Computed values

When SbAgSe2 in R-3m is calculated with rVV10, the mean atomic volume is 24.9 Å³/atom.
We ran LDA on tetragonal CsCo2Se2 in I4/mmm and found that its mean atomic volume is 20.0 Å³/atom.